Calculated properties

r²SCAN, from the Fermi surface gives CsCl-type CoAl an average unscreened plasma frequency of 4.28 eV.
hybrid DFT (HSE06) gives Li2CaSiO4 [I-42m] a computed minimum vertical gap between the valence and conduction bands of 7.70 eV, a volumetric mass density of 2.95 g/cm^3 and an E_hull (compound itself excluded from the hull) of -9 meV atom⁻¹.
r²SCAN+rVV10 gives Ca2RuO4 (calcium ruthenium oxide) [Pbca, orthorhombic] a G of 45 GPa and a modulus of elasticity in tension of 124 GPa.
DFT (r2SCAN) gives a (210)-oriented surface of Sc2Ti2O7 (scandium titanium oxide) [Fd-3m, cubic] (remark: perhaps lowered by a distortion) a γ_surf of 1.18 J m⁻².
DFT (r2SCAN) predicts that Y5Ir2O12 (yttrium iridium oxide) [C2/m, monoclinic] has a bulk elastic modulus of 164 GPa.
MS2 gives interstitial N in RhZn [Pm-3m] an E_bind (single N interstitial) of -2.15 eV, a volume change on inserting one N atom of 9.5 Å^3 and a ΔM_tot of the cell on adding one N atom of 0.61 μ_B.
r²SCAN+rVV10 gives the (111) surface of Cu4ZrTe4 [P-43m] a γ_surf of 0.55 J m⁻².
r²SCAN+D4 predicts that Cl3 N1 W1 [P-1, triclinic] has an area-normalized exfoliation energy of 8.5 meV Å⁻², an isolated-layer ionization energy IE (work function if metallic) of 7.773 eV, a net magnetic moment per unit area of a freestanding monolayer of 0 μB per nm², a computed offset of the lowest direct gap above the band gap E_g in a free-standing single layer of 0.00 eV and a computed E_g(monolayer) − E_g(bulk) of 0.06 eV.
DFT (r2SCAN) predicts that Cd3ReO6 [P21/c] has a largest local moment of 0.40 μ_B, a μ_0M of 0.00 T and a FM stabilisation energy against the most favourable competing order of -2 meV per magnetic atom.
DFT (r2SCAN) predicts that Zr2PbN (zirconium lead nitride) [P6_3/mmc, hexagonal] has a volumetric mass density of 9.36 g/cm^3, an E_hull (compound itself excluded from the hull) of 44 meV atom⁻¹, an atomisation energy per atom of 5.84 eV per atom and a density of states at the Fermi energy of 0.46 per eV per atom.
the study of doping limits (r²SCAN, against HSE06's band edges) gives ordered Hf0.75Ti0.25O2 [P-1, triclinic] an n-type doping limit below the CBM of -0.13 eV and a p-type Fermi-level pinning energy above the valence-band maximum of 1.04 eV.
DFT (r2SCAN) gives the (21-31) surface of MnAs2O6 [P-31m] a γ_surf of 1.14 J m⁻².